DFT results

| Formula | Space group | System | Method | Remark | Result |
|---|---|---|---|---|---|
| amorphous HfO2 on amorphous InGa3Zn2O8 | - | O atom (bonded to 1 Ga at 1.86 Å, 1 Zn at 1.99 Å and 2 In at 2.32 to 2.37 Å; 3.1 Å from the defect's centre; 3.1 Å into the amorphous InGa3Zn2O8 from the interface) at C on O's site with added H (charge +3; 0.7 Å into the amorphous InGa3Zn2O8 from the interface) in a stack | PBEsol ΔSCF on HSE06 geometries | atoms' shifts narrowly missed their lab check; one small model of the interface; includes a wider rearrangement of the stack; atoms move off their sites; a lower structure may be missing | core-level O 1s binding-energy shift (relative to the same atom without the defect) 0.43 eV; initial-state part of the O 1s shift (relative to the same atom without the defect) 0.52 eV; final-state (screening) part of the O 1s shift (relative to the same atom without the defect) -0.09 eV |
| polar orthorhombic (Pca21) HfO₂ with Sr on 9.38% of the cation sites and compensating vacancies on 4.69% of the O sites | - | at zero stress, single quasirandom Hf₂₉Sr₃O₆₁ supercell without domain walls, tensor axes: 1 long axis, 3 along P (P = 0 in fluorite) | r2SCAN meta-GGA | not checked against measurements; the polar phase is strongly distorted | elastic constant C11 293 GPa; elastic constant C22 356 GPa; elastic constant C33 326 GPa; elastic constant C23 121 GPa; elastic constant C13 78 GPa; elastic constant C12 120 GPa |
| PSG with a cation fraction P/(P + Si) of 1/9 (model Si₃₂P₄O₇₄) | - | reaction Si-O + HCl → Si-Cl + H-O of one molecule with one Si-O bond, at one 1.63 Å bond picked for a low product, with the attacked Si bonded to 4 O, and the leaving O to 2 Si at an angle of 137° to the bond, at the transition state | r2SCAN+rVV10 | the glass is a bond-switching model | distance from the attacked Si to the leaving O 1.80 Å; distance from the attacked Si to the molecule's Cl 2.43 Å; distance from the molecule's Cl to the transferred H 1.94 Å; distance from the leaving O to the transferred H 1.04 Å |
| β-Si₃N₄ (0001) surface without adsorbates | - | C atom (bonded to H and 2 C, and to Si of the surface; C-C 1.55 to 1.57 Å, C-surface Si 1.84 Å) of intact adsorbed aniline, adsorbed at a surface density of 0.67 × 10¹⁴ per cm² | PBEsol ΔSCF on r2SCAN+rVV10 geometries | not checked against measurements; the surface is metastable, as it has a lower form | core-level C 1s binding-energy shift (relative to C bonded to H and 2 C in gaseous aniline, 1.39 and 1.39 Å from its heavy neighbours) 0.04 eV |
| c-In₂O₃ | - | substitutional Ge on the In site, ground-state structure at each charge state q | HSE06 hybrid DFT | not checked against measurements | change in formation energy at a hydrostatic volume change of -1.5% (charge +1, Fermi level at the valence band top) -170 meV; change in formation energy at a hydrostatic volume change of +1.5% (charge +1, Fermi level at the valence band top) 161 meV; change in formation energy at -2% biaxial strain in the (001) plane in the most favourable orientation (charge +1, Fermi level at the valence band top) -192 meV; change in formation energy at +2% biaxial strain in the (001) plane in the most favourable orientation (charge +1, Fermi level at the valence band top) 252 meV; change in formation energy at -1% strain under uniaxial stress along [110] in the most favourable orientation (charge +1, Fermi level at the valence band top) -52 meV; change in formation energy at +1% strain under uniaxial stress along [110] in the most favourable orientation (charge +1, Fermi level at the valence band top) 21 meV |
| elementary step SiH₂I* + * → SiHI* + H* on Cu(111) | - | - | r2SCAN+rVV10//rev-vdW-DF2 | not checked against measurements | reaction energy (each species adsorbed separately) 0.16 eV |
| reaction H2* → 2 H* on Al/Ni-terminated NiAl(110) precovered with 7.5 Al(CH3) per nm² | - | 0.94 nm² surface supercell | optB88-vdW//rev-vdW-DF2 | the same calculation in rev-vdW-DF2 missed its lab check on clean surfaces' barriers; the layer rearranges into a higher form than its reference, and a lower one may exist; a lower path, on which other bonds change too, may exist; DFT didn't follow the whole path | activation barrier from the adsorbed reactant 1.53 eV; reverse activation barrier from the separately adsorbed products 1.51 eV; energy of the transition state relative to the gas-phase reactant 1.45 eV; energy of the transition state less that on the clean surface, both relative to the gas 1.17 eV |
| a 6-atom Rh cluster on bare ZrN(100) | - | lowest flat-lying form | r2SCAN+rVV10 | - | shortest Rh-Rh distance within the cluster 2.96 Å; shortest distance to a surface N atom 1.98 Å; net Bader charge on the cluster -3.17 e; net Hirshfeld spin moment on the cluster 0.8 μB; adhesion energy against the free cluster frozen in this shape (positive if bound) 21.14 eV |
| anatase polymorph of TiO₂ doped substitutionally with 1 B (for Ti) and interstitially with 1 H per 8 formula units | - | relaxed to zero stress, lowest-energy configuration sampled, SG P1, axes as in ideal anatase, a ≤ b | r2SCAN+rVV10 | not checked against measurements | lattice constant a 3.770 Å; lattice constant b 3.780 Å; lattice constant c 9.504 Å; volume per formula unit 33.84 Å³; largest deviation of a cell angle from 90° 1.8 degrees |
| bimolecular gas-phase abstraction step NH₂ + AlH(CH₃)₂ → NH₃ + Al(CH₃)₂ | - | - | CCSD(T)//ωB97X-D3(BJ) | the same calculation in ωB97M-V missed its lab check on activation energies; the saddle lies below the separated products | activation enthalpy at 298 K (from separated reactants, doublet path) -93.7 kJ/mol |
| single K atom on freestanding GaS monolayer with one S vacancy in the top S layer | - | at its adsorption site for approach from above, sheet supercell of 63 atoms | r2SCAN+rVV10 | - | highest filled level relative to the vacuum (on the atom's side) -3.90 eV; lowest empty level relative to the vacuum (on the atom's side) -3.27 eV |
| the gas-phase dissociative ionization e⁻ + Ga(NEtMe)3 → Ga(NEtMe)2 + NEtMe⁺ (rearranged) + 2 e⁻ | - | - | PBE0-D3(BJ)//ωB97X-D3(BJ) | not checked against measurements | thermochemical threshold energy at 0 K 8.24 eV |
| gas-phase reaction AsBr3 + NH3 → AsBr2(NH2) + HBr | - | - | PBE0-D3(BJ) | not checked against measurements | reaction enthalpy at 298 K 51.3 kJ/mol; reaction entropy at 298 K and 1 bar 11 J/(mol K) |
| surface Sc vacancy on Sc-terminated ScAl(111) (CsCl structure) | - | bulk-terminated, minimum-surface-energy termination | DFT (PBEsol) | the same calculation in r2SCAN missed its lab check on pure metals' adatoms; this ideal face wouldn't be stable in equilibrium | migration barrier 1.41 eV; activation energy of diffusion, formation plus migration (stoichiometric crystal at 300 °C) 1.73 eV |
| the gas-phase ion-pair formation e⁻ + TiCl(OH)3 → TiCl(OH)2⁺ + OH⁻ + e⁻ | - | - | PBE0-D3(BJ)//ωB97X-D3(BJ) | not checked against measurements | thermochemical threshold energy at 0 K 10.69 eV |
| hafnium zirconium oxide HfZrO₄ | P1̄, No. 2 | substitutional W on the Hf site, ordered alloy | DD-RSH-CAM | spin-orbit coupling matters here, and is left out; less sure for a partly filled d or f shell | transition level above valence band (+2/+1) 3.43 eV; transition level below conduction band (+2/+1) 3.09 eV; transition level above valence band (+1/0) 4.00 eV; transition level below conduction band (+1/0) 2.52 eV; transition level above valence band (0/-1) 5.92 eV; transition level below conduction band (0/-1) 0.59 eV |
| hydroxylated monoclinic ZrO₂(1̄11) facet bearing 4.5 bridging OH groups per square nanometer | - | reaction [C4H10O3P]H* + Ru(EtCp)2 → [C4H10O3P]Ru(EtCp)* + EtCpH (Ru(EtCp)2 = bis(ethylcyclopentadienyl)ruthenium) at a full inhibitor layer of butylphosphonic acid (bound by BuPO3H2 + OH* → PC4H10O3* + H2O; 4.5 per nm²), 1.33 nm² surface unit cell, gas-phase pressure of 10 Pa | transition-state theory on HSE06-D3(BJ)//r2SCAN+rVV10 | not checked against measurements; the reference layer relaxed to a lower form; with estimated vibrations | log10 of the net rate per site in s⁻¹, ignoring competing reactions (150 °C) -31.7; log10 of the net rate per site in s⁻¹, ignoring competing reactions (250 °C) -26.0; log10 of the net rate per site in s⁻¹, ignoring competing reactions (350 °C) -22.1 |
| neutral Be atom interacting with a neutral Tl atom in vacuum | - | energies in the center-of-mass system, classical scattering by the repulsive branch of the lowest state identified | scalar-relativistic Hartree-Fock | not checked against measurements | momentum-transfer cross section (at 100 eV) 2.70 Å²; momentum-transfer cross section (at 300 eV) 1.51 Å²; momentum-transfer cross section (at 1000 eV) 0.686 Å²; momentum-transfer cross section (at 3000 eV) 0.300 Å² |
| gaseous SnMe(OH) | - | name: hydroxo(methyl)tin | ωB97M-V//ωB97X-D3(BJ) | - | Sn 5p share of the orbital emptied by vertical ionization 34 %; C 2p share of the orbital emptied by vertical ionization 25 %; Sn 5s share of the orbital emptied by vertical ionization 22 %; O 2p share of the orbital emptied by vertical ionization 10 %; root-mean-square radius of the orbital emptied by vertical ionization 1.9 Å |
| gaseous Nb(NtBu)Cl2 | - | name: (tert-butylimido)dichloroniobium | ωB97M-V//ωB97X-D3(BJ) | a ground state's spin is unsure | Nb 4d share of the extra electron's orbital in the relaxed anion 84 %; Cl 3p share of the extra electron's orbital in the relaxed anion 12 %; share of the extra electron's orbital in the relaxed anion that lies outside the free atoms' occupied shells 4 %; root-mean-square radius of the extra electron's orbital in the relaxed anion 1.4 Å |
| amorphous InGaZnO4 (cooled at 270 K/ps) | - | In atom (bonded to 5 O at 2.05 to 2.20 Å), defect-free, quenched sample 1 | r2SCAN with semicore states | such values missed their lab check, which had only other elements; a learned potential made the glass; the sign means little, as η is near 1 | quadrupole coupling C_Q of ¹¹⁵In 200 MHz |
| amorphous SiO2 of ordinary density, built by bond switching | - | one NH3 molecule, at one cell's lowest site, centred 2.31 Å from the nearest atom of the undisturbed glass, closest contact N to Si 2.05 Å | r2SCAN on r2SCAN+rVV10 geometries | not checked against measurements; the glass is a bond-switching model | solution energy (from the free gas, negative if bound) -0.39 eV |
| cobalt silicide CoSi | P2₁3, No. 198 | substitutional F on the Si site | DFT (PBEsol) | it's magnetic in only some functionals | local magnetic moment of the F defect atom along the cell's 0.00 μB |
| non-crystalline Ga-Zn oxide of metal composition Ga:Zn = 1:5 | - | Zn atom (neighbours O at 1.91, 1.94, 1.96 and 2.04 Å; nearest metal Zn at 3.13 Å; 2.82 Å from the defect) at an O vacancy holding two H (charge +1; as two H on metals; the missing O was bonded to 2 Ga and 1 Zn; nearest metals Ga at 1.7 Å, Zn at 1.8 Å, Ga at 2.9 Å, Zn at 3.5 Å and Zn at 3.5 Å) | LAK on r2SCAN geometries | a learned potential made the glass; the isotropic part lacks core polarization; this form is never the stable one in HSE06 | isotropic ⁶⁷Zn hyperfine coupling -6.0 MHz; principal ⁶⁷Zn hyperfine value (smallest in size) -5.8 MHz; principal ⁶⁷Zn hyperfine value (middle in size) -6.1 MHz; principal ⁶⁷Zn hyperfine value (largest in size) -6.2 MHz |
| GaClI₂ → GaI₂ + Cl (gas phase) | - | - | CCSD(T)//ωB97X-D3(BJ) | not checked against measurements | bond dissociation energy at 0 K 4.00 eV |
| the gas-phase protolysis SiH3N(CH3)2 + HCOOH → SiH3OCHO + HN(CH3)2 | - | - | transition-state theory with Eckart tunneling on CCSD(T)//ωB97X-D3(BJ) | the same calculation in ωB97M-V missed its lab check on rates; overstated, as the saddle lies below the reactants | log10 of the rate constant in cm³ molecule⁻¹ s⁻¹ (100 °C, high-pressure limit) -12.0; log10 of the rate constant in cm³ molecule⁻¹ s⁻¹ (200 °C, high-pressure limit) -12.6; log10 of the rate constant in cm³ molecule⁻¹ s⁻¹ (300 °C, high-pressure limit) -13.0; log10 of the rate constant in cm³ molecule⁻¹ s⁻¹ (400 °C, high-pressure limit) -13.2 |
| O vacancy near the interface between amorphous Al₂O₃ and bixbyite In₂O₃(001), Al₂O₃ on top | - | layer: amorphous Al₂O₃, distance from interface 1: 1.2 Å, bonded atoms: 2 Al + 1 In | TASK | one site in one model; shallow levels aren't counted; a lower structure may be missing | stable charge across the gap of bixbyite In2O3 2 e |
| Pt-Al compound PtAl | P2₁3, No. 198 | randomly distributed Pt vacancies, defect-to-lattice-site ratio 6.2:100, corresponding to 12% of the platinum positions | DFT (PBEsol) | - | density of states at the Fermi level 0.23 states/(eV atom) |
| gas-phase dissociative ionization e⁻ + iPr → C3H6⁺ + H + 2 e⁻ | - | parent molecule: isopropyl radical | B2GP-PLYP-D3(BJ)//ωB97X-D3(BJ) | not checked against measurements | thermochemical threshold energy at 0 K 11.01 eV |
| gaseous AlF2Br | - | - | RPBE//r2SCAN+rVV10 | only r2SCAN+rVV10 has a lab check's verdict | dimerisation energy (per dimer, negative if bound) -1.49 eV |
| gaseous tris(trimethylsilyl)antimony (Sb(SiMe3)3) | - | Sb atom (bonded to 3 Si), isolated gas-phase molecule | RPBE ΔSCF on r2SCAN+rVV10 geometries | its lab check passed, but lacked some of these elements; its calibration, in a metal, may not carry over | core-level Sb 3d5/2 binding energy (from the vacuum level, calibrated to one measured line) 532.95 eV |
| A-La₂O₃ | - | Ag in an interstitial position | DD-RSH-CAM | a further charge may be stable; a lower state may be missing; this method missed its lab check | highest stable charge 3 e; lowest stable charge -1 e |